{"compound": "rhombohedral Cd2Zn3Se3Te2", "space_group": "R3m", "system": "at 1 GPa", "method": "hybrid DFT (HSE06)", "volume change [%]": -1.892}
{"compound": "Mo3S4", "space_group": "R-3", "system": "at 6 GPa", "method": "DFT (r2SCAN)", "volume change [%]": -6.600}
{"compound": "rhombohedral Co5Pd3", "space_group": "R3m", "system": "at 2.5 GPa", "method": "DFT (r2SCAN)", "volume change [%]": -1.290}
{"compound": "tetragonal Hf4NbN4", "space_group": "I4/m", "system": "at 20 GPa", "method": "DFT (r2SCAN)", "volume change [%]": -6.466}
{"compound": "corundum-type vanadium sesquioxide", "space_group": "R-3c", "system": "at 9 GPa", "method": "DFT (r2SCAN)", "volume change [%]": -3.549}
{"compound": "ZrTiSe2Te2", "space_group": "P3m1", "system": "at 4.5 GPa", "method": "r²SCAN+D3(BJ)", "volume change [%]": -10.41}